DFT results

r²SCAN run on orthorhombic AlMnVB2 (Amm2) finished: mean spins with what they induce (Mn) = 2.71 μB